HSE06 + spin-orbit coupling run on Bi2Te3 (Fmm2, No. 42), free carriers (electrons) finished: Seebeck coefficient at 900 K and a carrier concentration of 1e+18 cm⁻³ = -59 μV/K, Seebeck coefficient at 900 K and a carrier concentration of 1e+19 cm⁻³ = -81 μV/K, Seebeck coefficient at 900 K and a carrier concentration of 1e+20 cm⁻³ = -108 μV/K